{"formula": "freestanding (001)-oriented rutile TiO₂ (P42/mnm) film 5 cation layers thick", "case": "zero adsorbate coverage", "xc": "LDA on r²SCAN+rVV10 geometries", "remark": "not checked against measurements; these methods wrongly put other TiO2 phases below rutile", "energy with the rutile-structured bulk (P42/mnm) taken as zero [meV per cation]": 1037.2}